At the r2SCAN+rVV10 level, LiCuIn2Te4 (I-4) shows a net moment of 0.00 μB/atom.
According to r2SCANh, Ba2TaSbO6 (R3) has a net moment of 0.00 μB/atom.